DFT results

Q: What does GGA-PBEsol give for AuCu3-type ScIn3 [Pm-3m] (-1.2% uniaxial strain along [111]) (remark: without LO-TO splitting)?
A: The highest Γ-point phonon frequency is 196 1/cm.

Task: estimate the GFN1-xTB (tight binding) result for famatinite-type Ga3AlAs4 (uniaxial [100] strain of +1%) (remark: without LO-TO splitting).
Answer: highest Γ-point phonon frequency 320 1/cm